Computed values

Crystal & Case & Method & Remark & Result \\
\hline
Ge–O bond cleavage by aqueous F⁻ in Ge(OH)3-OSiH3 (a cluster model of SiGe oxide) & explicit solvation by 3 further H2O, 1 mol dm⁻³ etchant, by an associative mechanism & LC-ωPBE-D3(BJ)/SMD//B3LYP-D4 & this method missed its lab check & Gibbs free energy of association of the separated reactants into the reactant complex at 25 °C 16.9 kJ/mol; ΔG_TS1 relative to the sum of the isolated reactants (Ge–F bond making, T = 25 °C) 27.9 kJ/mol; free energy ΔG of the reaction intermediate referenced to infinitely separated reactants (adduct, 25 °C) 15.3 kJ/mol; relative free energy of TS2 at 25 °C (Ge-O cleavage, separated reactants taken as zero) 63.3 kJ/mol; Gibbs free energy of the product complex relative to the separated reactants at 25 °C 27.4 kJ/mol \\
Si–Si oxidation by HO2⁻(aq) in silicon modeled as the SiH2(OH)-SiH3 cluster & reactants plus 3 explicit H2O, etchant conc. 1 M, multistep oxidative route & PBE0-D3(BJ)/SMD//B3LYP-D4 & this method missed its lab check & Gibbs free energy of association of the separated reactants into the reactant complex at 25 °C -14.7 kJ/mol; ΔG_TS1 relative to the sum of the isolated reactants (Si–O bond making, T = 25 °C) 19.1 kJ/mol; free energy ΔG of the reaction intermediate referenced to infinitely separated reactants (adduct, 25 °C) -0.6 kJ/mol; Gibbs free energy change from the separate reactants to transition state 2 (Si–O bond formation, Si–Si and O–O bond rupture, H transfer) at 25 °C 10.0 kJ/mol; Gibbs free energy of the product complex relative to the separated reactants at 25 °C -519.9 kJ/mol \\
rupture of the Si–N linkage of Si(NH2)F2–NH2 (a molecular model of silicon nitride) on reaction with the F⁻ ion in water & explicit solvation by 3 further H2O, 1 mol dm⁻³ etchant, by an associative mechanism & LC-ωPBE-D3(BJ)/SMD//B3LYP-D4 & this method missed its lab check & Gibbs free energy of association of the separated reactants into the reactant complex at 25 °C 45.8 kJ/mol; ΔG_TS1 relative to the sum of the isolated reactants (Si–O bond making, T = 25 °C) 50.1 kJ/mol; ΔG(INT1, adduct) at 25 °C relative to separated reactants 38.8 kJ/mol; TS2 free energy vs. free reactants (2 H transfers, 25 °C) 50.6 kJ/mol; ΔG of the second intermediate vs. separated reactants (adduct, 25 °C) 29.3 kJ/mol; G_rel of the 3rd intermediate (adduct, T = 25 °C, zero at isolated reactants) -8.8 kJ/mol \\
the aqueous cleavage of the Si-O bond of Si(OH)3-OSiH3 (a cluster model of SiO2) by HF & 6 further explicit waters, etchant at 1 mol/L, associative path & ωB97M-V/SMD//B3LYP-D4 & this method missed its lab check & Gibbs free energy of association of the separated reactants into the reactant complex at 25 °C 19.5 kJ/mol; ΔG_TS1 relative to the sum of the isolated reactants (Si–F bond making, T = 25 °C) 56.1 kJ/mol; ΔG(INT1, adduct) at 25 °C relative to separated reactants 38.6 kJ/mol; relative free energy of the second transition structure (H transfer) at 25 °C, with the sum of the isolated reactants set to zero 39.1 kJ/mol; ΔG of the second intermediate vs. separated reactants (adduct, 25 °C) 38.8 kJ/mol; Gibbs free energy of the product complex relative to the separated reactants at 25 °C 10.7 kJ/mol \\
the aqueous cleavage of the B-O bond of [B(OH)F2-OSiH3]⁻ (a cluster model of borosilicate glass) by HF & 3 further explicit waters, etchant at 1 mol/L, dissociative path & r2SCAN-D4/SMD//B3LYP-D4 & this method missed its lab check & Gibbs free energy of association of the separated reactants into the reactant complex at 25 °C 9.0 kJ/mol; Gibbs energy of the first transition state relative to the separated reactants (B-O breaks and H transfer, 25 °C) 60.8 kJ/mol; ΔG(intermediate) vs. separated reactants (bond broken, site left vacant, 25 °C) 55.6 kJ/mol; Gibbs free energy of the product complex relative to the separated reactants at 25 °C -2.6 kJ/mol \\
aqueous SiH2(SiH3)-SiH3 + H3O⁺ reaction (acid hydrolysis of the Si–Si bond in a cluster model of silicon) & 3 additional explicit water molecules, 1 M etchant, direct pathway without adduct formation & ωB97M-V/SMD//B3LYP-D4 & this method missed its lab check; probably too high, as the hydronium must stay beside the bond & Gibbs free energy of association of the separated reactants into the reactant complex at 25 °C 35.9 kJ/mol; activation free energy with respect to the isolated reactants at 25 °C (Si–Si scission with Si–O formation and 2 H transfers) 178.2 kJ/mol; Gibbs free energy of the product complex relative to the separated reactants at 25 °C -18.8 kJ/mol \\
cleavage of the Si–O bond by HF in water for the Si(OH)F2-OSi(OH)3 cluster model of SiO2 & explicit solvation by 3 further H2O, 1 mol dm⁻³ etchant, by an associative mechanism & LC-ωPBE-D3(BJ)/SMD//B3LYP-D4 & this method missed its lab check & Gibbs free energy of association of the separated reactants into the reactant complex at 25 °C 7.7 kJ/mol; ΔG_TS1 relative to the sum of the isolated reactants (Si–F bond making, T = 25 °C) 35.3 kJ/mol; ΔG(INT1, adduct) at 25 °C relative to separated reactants 8.6 kJ/mol; relative free energy of the second transition structure (H transfer) at 25 °C, with the sum of the isolated reactants set to zero 30.9 kJ/mol; ΔG of the second intermediate vs. separated reactants (adduct, 25 °C) 29.9 kJ/mol; Gibbs free energy of the product complex relative to the separated reactants at 25 °C 20.8 kJ/mol \\
the aqueous oxidation of the Ge-H bond of GeF3-H by HO2⁻ & 3 further explicit waters, etchant at 1 mol/L, multistep oxidation & r2SCAN-D4/SMD//B3LYP-D4 & this method missed its lab check & Gibbs free energy of association of the separated reactants into the reactant complex at 25 °C 29.4 kJ/mol; ΔG(INT1, adduct) at 25 °C relative to separated reactants -10.0 kJ/mol; TS2 free energy vs. free reactants (4 H transfers, 25 °C) -12.8 kJ/mol; ΔG of the second intermediate vs. separated reactants (adduct, 25 °C) -68.4 kJ/mol; Gibbs free energy of TS3 (Ge-O bond formation) relative to the separated reactants at 25 °C -55.6 kJ/mol; G_rel of the 3rd intermediate (adduct, T = 25 °C, zero at isolated reactants) -61.0 kJ/mol \\
HF-mediated Si–N bond cleavage in the Si(OH)3-N(SiH3)2 cluster model of SiN_x in water & explicit solvation by 3 further H2O, 1 mol dm⁻³ etchant, by an associative mechanism & LC-ωPBE-D3(BJ)/SMD//B3LYP-D4 & this method missed its lab check & Gibbs free energy of association of the separated reactants into the reactant complex at 25 °C 19.3 kJ/mol; Gibbs activation energy ΔG‡ of TS1 measured from the separate reactants (2 H transfers with formation of the Si-F bond, 25 °C) 62.5 kJ/mol; ΔG(INT1, adduct) at 25 °C relative to separated reactants 46.1 kJ/mol; relative free energy of the second transition structure (H transfer) at 25 °C, with the sum of the isolated reactants set to zero 61.2 kJ/mol; ΔG of the second intermediate vs. separated reactants (adduct, 25 °C) 17.7 kJ/mol; relative Gibbs energy of TS3 (Si-N scission, 25 °C, separated reactants = 0) 20.3 kJ/mol \\
the aqueous cleavage of the Si-N bond of Si(NHSiH3)2(OH)-NHSiH3 (a cluster model of silicon nitride) by OH⁻ & 3 further explicit waters, etchant at 1 mol/L, associative path & PBE0-D3(BJ)/SMD//B3LYP-D4 & this method missed its lab check & Gibbs free energy of association of the separated reactants into the reactant complex at 25 °C -10.3 kJ/mol; ΔG_TS1 relative to the sum of the isolated reactants (Si–O bond making, T = 25 °C) 52.9 kJ/mol; ΔG(INT1, adduct) at 25 °C relative to separated reactants 28.7 kJ/mol; relative free energy of the second transition structure (H transfer) at 25 °C, with the sum of the isolated reactants set to zero 52.3 kJ/mol; ΔG of the second intermediate vs. separated reactants (adduct, 25 °C) 55.0 kJ/mol; Gibbs free energy of the product complex relative to the separated reactants at 25 °C -35.3 kJ/mol \\
Si-N cleavage reaction in silicon nitride wet etching by aqueous HF2⁻ (model cluster Si(NH2)F2-NH2) & explicit solvation by 3 further H2O, 1 mol dm⁻³ etchant, by an associative mechanism & ωB97M-V/C-PCM//B3LYP-D4 & this method missed its lab check & Gibbs free energy of association of the separated reactants into the reactant complex at 25 °C 32.2 kJ/mol; ΔG_TS1 relative to the sum of the isolated reactants (Si–F bond making, T = 25 °C) 45.7 kJ/mol; ΔG(INT1, adduct) at 25 °C relative to separated reactants 4.9 kJ/mol; TS2 free energy vs. free reactants (2 H transfers, 25 °C) 14.3 kJ/mol; ΔG of the second intermediate vs. separated reactants (adduct, 25 °C) -21.7 kJ/mol; Gibbs free energy of TS3 (Si-F bond formation) relative to the separated reactants at 25 °C 3.4 kJ/mol \\
the aqueous cleavage of the Si-O bond of Si(OH)2-O in the ring Si(OH)2O(SiH2O)3 (a cluster model of SiO2) by HF & 3 further explicit waters, etchant at 1 mol/L, associative path & LC-ωPBE-D3(BJ)/SMD//B3LYP-D4 & this method missed its lab check & Gibbs free energy of association of the separated reactants into the reactant complex at 25 °C 22.7 kJ/mol; Gibbs activation energy ΔG‡ of TS1 measured from the separate reactants (2 H transfers with formation of the Si-F bond, 25 °C) 56.8 kJ/mol; ΔG(INT1, adduct) at 25 °C relative to separated reactants 41.4 kJ/mol; relative free energy of the second transition structure (H transfer) at 25 °C, with the sum of the isolated reactants set to zero 42.9 kJ/mol; ΔG of the second intermediate vs. separated reactants (adduct, 25 °C) 45.8 kJ/mol; relative Gibbs energy of TS3 (Si-O scission, 25 °C, separated reactants = 0) 48.2 kJ/mol \\